DFT results

Within DFT-r2SCAN, the (100) surface of orthorhombic Cu₂K₂Te₅ (Cmcm) is found to have an ionization potential of 3.62 eV.
Within r²SCAN+U, tetragonal V₇NiBa₂₄O₄₀ (I4̄m2) is found to have a maximum local moment m_max of 1.85 μB and a μ_0M_s of 0.08 T.
Within the study of a defect (r²SCAN+rVV10, against HSE06's band edges), interstitial Cl in Mg2CdSe3 (Cc) is found to have a mid-gap defect formation energy in the most favourable chemical-potential limit of 2.06 eV and a formation energy of the interstitial with the Fermi level at midgap, referenced to the pure element of 0.16 eV.
Within DFT-r2SCAN, the (11̄0) surface of triclinic Ti₂BaNa₄Si₁₀B₂O₃₀ (P1̄) is found to have a surface energy per unit area of 1.30 J/m^2.